Simulation summary

## Na₇LiO₄ (P4̄3m)
PBEsol+D3(BJ) results
calculated band gap: 2.4 eV

## ZnN6 (P21/c), +1.5% biaxial strain in the (100) plane
CHGNet 0.3.0+D3(BJ) (machine-learned potential) results
remark: without LO-TO splitting
top optical phonon: 2278 cm-1

## Ti₃Mo₃IrAl (R3)
r²SCAN+D3(BJ) results
density of states within about 0.2 eV of the Fermi level: 0.680 states/eV per atom

## LiBa₂AgAs₂ (P6̄m2)
DFT (r2SCAN) results
hole mass (harmonic mean over directions): 0.137 m_e

## Au₃VTe₄ (P4̄3m)
vdW-DF results
bulk modulus: 29 GPa

## Al₂Ga₂TiO₈ (C2/m)
hybrid DFT (HSE06) results
energy of formation: -2.7 eV/atom

## SnGe3S2Se2 (R3m), -1% biaxial strain in the (0001) plane
DFT (PBEsol) results
energy relative to the unstrained cell: 1.364 meV/atom
mean in-plane stress, positive in tension: -1.003 GPa

## Si₇C (Pmm2), under uniaxial strain of -2.4% in the [010] direction
DFT (r2SCAN) results
lowest optical phonon at the zone centre (negative if imaginary): 134.2 cm⁻¹